Calculated properties

[PBEsol] tetragonal TlCuI4 (I-4, no. 82): bulk modulus B_0 = 9 GPa
[PBEsol] tetragonal Cu2YLaO2Te2 (P4mm, no. 99) (remark: without LO-TO splitting): highest Γ-point phonon frequency = 443 cm-1
[optPBE-vdW] cubic ZnCo (Pm-3m, no. 221): formation energy from the elements = 0.04 eV per atom
[PBEsol] trigonal PdCsO6Br (P312, no. 149): G_VRH = 25.11 GPa, Hill Young's modulus E_H = 65.70 GPa, C11 = 153.1 GPa, C12 = 69.16 GPa, C13 = 19.07 GPa
[PBEsol] RbMgInCl6 (P312): G_VRH = 7.61 GPa, Hill Young's modulus E_H = 19.92 GPa, C11 = 37.11 GPa, C12 = 16.49 GPa, C13 = 11.35 GPa
[r2SCAN] rhombohedral Al4InPAs4 (R3m, no. 160), +3% biaxial strain in the (0001) plane, other dimensions held: elastic strain energy = 22.47 meV per atom, mean in-plane stress (negative in compression) = 4.817 GPa
[LDA] orthorhombic TaNbB2 (Pmc21, no. 26): V/N = 11.0 Å³ per atom
[HSE06] hexagonal Ag2Au3Sr (P6/mmm, no. 191) (remark: doubtful: it includes the strain energy of another functional's geometry): formation energy from the elements = -0.35 eV per atom
[PBEsol] monoclinic Hg3MgS2Te2 (Pm, no. 6), -0.8% biaxial strain in the (001) plane: V/N = 28.9 Å³ per atom
[PET-MAD-S 1.6 (machine-learned potential)] monoclinic CuYTeS (Cm, no. 8): V/N = 24.1 Å³ per atom
[PBEsol] hexagonal GaInSc4C2 (P-6m2, no. 187): formation energy from the elements = -0.58 eV per atom
[PET-MAD-S 1.6 (machine-learned potential)] orthorhombic NiFrH (Cmcm, no. 63): V/N = 24.6 Å³ per atom